Relaxed structures from a DFT study of the aqueous cleavage of the Si-N bond of Si(NHSiH3)2(NH2)-NHSiH3 (a cluster model of silicon nitride) by H2F3⁻; 3 further explicit waters

They can include metastable forms and fragments. Learned potentials proposed many of the starting structures.

The reactants' complex (3 F, 22 H, 4 N, 3 O and 4 Si atoms, charge -1, singlet), relaxed in B3LYP-D4 in a continuum of water:
36
pbc="F F F"
N -1.316 -0.368 -0.198
Si 0.382 -0.848 0.286
N 0.646 -0.189 1.827
Si 1.381 -0.944 3.2
N 0.441 -2.553 0.313
Si -0.566 -3.711 1.125
N 1.389 -0.158 -0.892
Si 2.753 0.873 -0.615
F -1.618 -1.268 -2.802
F -1.367 2.286 -0.389
F 0.21 -0.152 -3.596
O -3.868 2.809 -0.996
O -0.115 2.464 -2.751
O 0.009 2.745 1.786
H -2.036 -0.697 0.455
H -1.558 -0.739 -1.143
H 0.435 0.815 1.933
H 1.491 0.079 4.267
H 0.572 -2.084 3.703
H 2.735 -1.473 2.891
H 1.168 -2.948 -0.288
H 0.205 -4.539 2.085
H -1.602 -2.942 1.855
H -1.221 -4.625 0.155
H 1.102 -0.244 -1.875
H 2.379 2.221 -0.113
H 3.673 0.27 0.381
H 3.463 1.035 -1.908
H -1.399 0.686 -0.256
H -0.724 -0.728 -3.222
H -2.919 2.618 -0.777
H -3.931 2.668 -1.952
H 0.002 1.541 -3.057
H -0.557 2.387 -1.873
H 0.867 3.088 1.496
H -0.51 2.624 0.946

The products' complex (3 F, 22 H, 4 N, 3 O and 4 Si atoms, charge -1, singlet), relaxed in B3LYP-D4 in a continuum of water:
36
pbc="F F F"
N 0.165 0.486 -0.764
Si 0.759 -0.574 0.633
N 2.066 0.042 1.595
Si 3.712 -0.506 1.521
N -0.032 -2.096 0.79
Si 0.359 -3.575 -0.009
N -2.678 0.045 -1.269
Si -3.331 -1.458 -0.682
F 1.906 -1.274 -0.467
F -0.414 0.209 1.631
F 0.04 3.257 -0.489
O -1.064 3.095 -2.858
O 2.371 2.935 0.705
O -1.829 2.601 1.258
H -0.846 0.28 -0.967
H 0.198 1.512 -0.581
H 1.787 0.45 2.488
H 3.856 -1.983 1.6
H 4.402 -0.043 0.292
H 4.413 0.082 2.692
H -0.845 -2.119 1.402
H -0.645 -4.583 0.425
H 0.293 -3.48 -1.49
H 1.705 -4.097 0.343
H -2.739 0.196 -2.278
H -2.577 -2.569 -1.307
H -3.17 -1.479 0.79
H -4.775 -1.656 -0.992
H -1.471 1.727 1.498
H 0.686 0.32 -1.629
H -0.643 3.164 -1.96
H 2.3 1.998 0.975
H 1.508 3.115 0.253
H -3.016 0.89 -0.802
H -1.286 2.157 -2.95
H -1.164 2.93 0.602

An intermediate (3 F, 22 H, 4 N, 3 O and 4 Si atoms, charge -1, singlet), relaxed in B3LYP-D4 in a continuum of water:
36
pbc="F F F"
N -0.028 -1.763 0.413
Si -0.446 -0.022 -0.429
N -2.151 -0.271 -0.107
Si -3.436 0.748 -0.668
N 0.545 0.803 0.729
Si 0.815 2.5 0.81
N 0.274 -0.573 -1.935
Si 0.09 0.227 -3.464
F -0.825 1.508 -1.187
F 2.005 -0.696 3.078
F -0.082 -1.576 3.374
O -2.142 0.147 2.896
O 2.986 -1.932 0.827
O 3.113 -0.178 -1.362
H 0.983 -1.969 0.394
H -0.501 -2.55 -0.042
H -2.452 -1.212 0.143
H -4.708 0.103 -0.242
H -3.497 0.915 -2.143
H -3.385 2.099 -0.057
H 1.035 0.269 1.446
H -0.419 3.298 1.038
H 1.719 2.741 1.969
H 1.484 3.062 -0.395
H 0.457 -1.573 -2.024
H 0.821 1.517 -3.508
H -1.319 0.48 -3.862
H 0.688 -0.671 -4.488
H 3.101 -1.254 0.125
H 0.982 -1.129 3.247
H -2.161 0.112 1.918
H -1.398 -0.448 3.13
H -0.291 -1.791 1.409
H 2.727 -1.439 1.633
H 3.268 0.745 -1.111
H 2.146 -0.226 -1.554

An intermediate (3 F, 22 H, 4 N, 3 O and 4 Si atoms, charge -1, singlet), relaxed in B3LYP-D4 in a continuum of water:
36
pbc="F F F"
N 0.317 1.247 1.266
Si 0.412 0.486 -0.531
N 2.138 0.358 -0.441
Si 3.182 -0.015 -1.782
N -0.518 -0.972 0.122
Si -0.546 -2.503 -0.824
N -0.513 1.781 -1.182
Si -1.045 1.955 -2.821
F 0.352 -1.16 2.704
F 0.437 -0.28 -2.09
F -2.981 -0.321 0.726
O -2.486 2.059 1.602
O -2.281 -1.266 3.156
O 2.551 -2.012 1.557
H 0.538 0.539 1.989
H 0.953 2.041 1.391
H 2.606 0.844 0.323
H 2.955 0.847 -2.969
H 4.571 0.216 -1.307
H 3.067 -1.43 -2.207
H -0.183 -1.176 1.098
H -1.424 -2.327 -1.995
H 0.827 -2.889 -1.192
H -1.125 -3.513 0.091
H -0.813 2.526 -0.556
H -1.802 3.233 -2.887
H 0.073 2.035 -3.794
H -1.952 0.864 -3.26
H -1.539 -0.679 0.296
H -0.637 1.594 1.485
H -2.746 1.151 1.272
H -2.769 2.081 2.527
H -2.609 -0.942 2.284
H -1.299 -1.25 3.056
H 2.544 -1.375 0.819
H 1.746 -1.748 2.075

An intermediate (3 F, 22 H, 4 N, 3 O and 4 Si atoms, charge -1, singlet), relaxed in B3LYP-D4 in a continuum of water:
36
pbc="F F F"
N -0.5 0.325 1.66
Si 0.781 -0.422 0.397
N 0.481 -2.012 0.992
Si 1.221 -3.479 0.445
N 1.972 0.725 0.885
Si 3.59 0.86 0.282
N -0.3 0.109 -1
Si 0.235 -0.189 -2.694
F 1.91 -1.083 -0.754
F -0.971 2.682 -1.14
F -2.756 -0.905 -1.041
O -3.423 1.657 -1.444
O -0.824 3.233 1.348
O -3.053 -1.112 1.489
H -0.169 0.178 2.619
H -1.438 -0.118 1.615
H -0.198 -2.133 1.741
H 0.652 -4.575 1.274
H 2.696 -3.494 0.622
H 0.934 -3.79 -0.978
H 1.733 1.397 1.612
H 4.406 -0.359 0.508
H 4.226 1.978 1.029
H 3.655 1.187 -1.165
H -1.263 -0.341 -0.925
H 1.494 0.533 -2.95
H 0.345 -1.64 -2.933
H -0.842 0.372 -3.542
H -3.823 -0.582 1.739
H -3.233 0.697 -1.312
H -2.539 2.089 -1.344
H -0.517 1.149 -0.952
H 0.021 3.678 1.51
H -0.862 3.092 0.354
H -0.635 1.35 1.565
H -3.006 -1.056 0.488
